Calculated properties

Calculations on V₆MoFe (P4/mmm) with DFT-r2SCAN yield a slope of ln(magnetic moment) vs. ln(volume) of 7.52 and a hydrostatic bulk modulus of 159 GPa. With DFT-r2SCAN, we obtain for Hf₅CoAs₃ (Pnma) a slope of ln(magnetic moment) vs. ln(volume) of 19.5 and a hydrostatic bulk modulus of 147 GPa. Calculations on Sr2CaTaO6 (P21/c) with DFT-r2SCAN yield a slope of ln(magnetic moment) vs. ln(volume) of 0.22 and a hydrostatic bulk modulus of 117 GPa. With DFT-r2SCAN, we obtain for ZrCo₃Ga₂ (P-3m1) a slope of ln(magnetic moment) vs. ln(volume) of 2.12 and a hydrostatic bulk modulus of 155 GPa. Calculations on Hf₃Mn₂Ir (P4/mmm) with DFT-r2SCAN yield a slope of ln(magnetic moment) vs. ln(volume) of 7.08 and a hydrostatic bulk modulus of 181 GPa. Calculations on NH5FeP3O10 (C2/c) with r2SCAN+U yield a slope of ln(magnetic moment) vs. ln(volume) of 0.00 and a hydrostatic bulk modulus of 63.6 GPa. With DFT-r2SCAN, we obtain for Sr₆TaO₈ (Fm-3m) a slope of ln(magnetic moment) vs. ln(volume) of -0.05 and a hydrostatic bulk modulus of 87.7 GPa. Calculations on ScTi3Fe8 (R3m) with DFT-r2SCAN yield a slope of ln(magnetic moment) vs. ln(volume) of 1.06 and a hydrostatic bulk modulus of 138 GPa. Calculations on ZrCoPtZn (F-43m) with DFT-r2SCAN yield a slope of ln(magnetic moment) vs. ln(volume) of 0.89 and a hydrostatic bulk modulus of 165 GPa. With r2SCAN+rVV10, we obtain for IrCl4F6 (P21/c) a slope of ln(magnetic moment) vs. ln(volume) of 0.01 and a hydrostatic bulk modulus of 12.1 GPa. With DFT-r2SCAN, we obtain for Ca₃Fe₂Ge₄ (C2/m) a slope of ln(magnetic moment) vs. ln(volume) of 0.64 and a hydrostatic bulk modulus of 59.2 GPa. Calculations on NbCoRhPt (Pmmm) with DFT-r2SCAN yield a slope of ln(magnetic moment) vs. ln(volume) of 1.67 and a hydrostatic bulk modulus of 244 GPa. Calculations on BaLa₂Mn₆Si₆ (I4/mmm) with DFT-r2SCAN yield a slope of ln(magnetic moment) vs. ln(volume) of 0.44 and a hydrostatic bulk modulus of 62.1 GPa. With DFT-r2SCAN, we obtain for V₃Ru₃Ir₂ (Pmmm) a slope of ln(magnetic moment) vs. ln(volume) of 4.49 and a hydrostatic bulk modulus of 291 GPa. With DFT-r2SCAN, we obtain for NiPt₂ (Immm) a slope of ln(magnetic moment) vs. ln(volume) of 0.97 and a hydrostatic bulk modulus of 241 GPa. Calculations on Ti₅Ir₆Al (Immm) with DFT-r2SCAN yield a slope of ln(magnetic moment) vs. ln(volume) of 0.92 and a hydrostatic bulk modulus of 246 GPa. Calculations on Nb4VMo (P-3m1) with DFT-r2SCAN yield a slope of ln(magnetic moment) vs. ln(volume) of 7.14 and a hydrostatic bulk modulus of 171 GPa. Calculations on La3Si (Cmcm) with DFT-r2SCAN yield a slope of ln(magnetic moment) vs. ln(volume) of 1.57 and a hydrostatic bulk modulus of 33.4 GPa. Calculations on Mn3V(PO4)6 (R3) with r2SCAN+U yield a slope of ln(magnetic moment) vs. ln(volume) of 0.23 and a hydrostatic bulk modulus of 72.1 GPa. With DFT-r2SCAN, we obtain for ScZr₂Au (P4mm) a slope of ln(magnetic moment) vs. ln(volume) of 0.53 and a hydrostatic bulk modulus of 96.1 GPa. Calculations on Ti₃Bi (Pm-3n) with DFT-r2SCAN yield a slope of ln(magnetic moment) vs. ln(volume) of 0.81 and a hydrostatic bulk modulus of 110 GPa. With DFT-r2SCAN, we obtain for Ti₃NiPt₂Ga₂Al (Amm2) a slope of ln(magnetic moment) vs. ln(volume) of 0.11 and a hydrostatic bulk modulus of 167 GPa. Calculations on ordered Hf₀.₅Ti₀.₅CoIrAl (P-4m2) with DFT-r2SCAN yield a slope of ln(magnetic moment) vs. ln(volume) of 1.14 and a hydrostatic bulk modulus of 202 GPa. With DFT-r2SCAN, we obtain for Ba₈In₂Ga (C2/m) a slope of ln(magnetic moment) vs. ln(volume) of 1.56 and a hydrostatic bulk modulus of 14.3 GPa. Calculations on Gd₂Tl (P6₃/mmc) with DFT-r2SCAN yield a slope of ln(magnetic moment) vs. ln(volume) of 0.07 and a hydrostatic bulk modulus of 53.3 GPa. Calculations on Sc₈FeCu₂ (C2/m) with DFT-r2SCAN yield a slope of ln(magnetic moment) vs. ln(volume) of 5.82 and a hydrostatic bulk modulus of 70.5 GPa. With DFT-r2SCAN, we obtain for SrY₂In₂ (P4/mbm) a slope of ln(magnetic moment) vs. ln(volume) of 0.53 and a hydrostatic bulk modulus of 46.5 GPa. With DFT-r2SCAN, we obtain for Ta₆FeAs₂ (P-62m) a slope of ln(magnetic moment) vs. ln(volume) of 14.7 and a hydrostatic bulk modulus of 216 GPa. Calculations on LaCoSn₅ (P4/mmm) with DFT-r2SCAN yield a slope of ln(magnetic moment) vs. ln(volume) of 4.38 and a hydrostatic bulk modulus of 63.6 GPa. Calculations on Co5Zn (P-62m) with DFT-r2SCAN yield a slope of ln(magnetic moment) vs. ln(volume) of 0.67 and a hydrostatic bulk modulus of 195 GPa. Calculations on MnSc₃Hf₃N₈ (R-3m) with DFT-r2SCAN yield a slope of ln(magnetic moment) vs. ln(volume) of 0.47 and a hydrostatic bulk modulus of 224 GPa. Calculations on Fe₃Al₂Si (P6₃/mmc) with DFT-r2SCAN yield a slope of ln(magnetic moment) vs. ln(volume) of 1.80 and a hydrostatic bulk modulus of 135 GPa.